Simulation summary

CuCdGaS3 (Cm), Cd vacancy, in the growth that favours it most by r2SCAN with HSE06 band edges (remark: further charges may be stable) -> formation energy with Fermi level at valence band top (charge 0) 0.84 eV, formation energy with Fermi level at valence band top (charge -1) 1.17 eV, formation energy with Fermi level at valence band top (charge -2) 2.02 eV